Zr4MnRuO (space group F-43m) was studied in r²SCAN, where its B$_0$ equals 134 GPa.
Within HSE06, NiCoMnMo$_4$B$_7$N$_7$SeS$_7$Br$_3$Cl$_3$ (space group P3, No. 143) is found to have a calculated band gap E$_g$ of 1.11 eV.
Within r²SCAN, Sc$_6$MnNi (space group Fm$\bar{3}$m, No. 225) is found to have a magnetic moment of 0.07 Bohr magnetons per atom.
Ti$_4$Cu$_9$Zn$_3$ (space group Pm$\bar{3}$m, No. 221) was studied in r²SCAN, where its magnetic moment equals 0.00 Bohr magnetons per atom.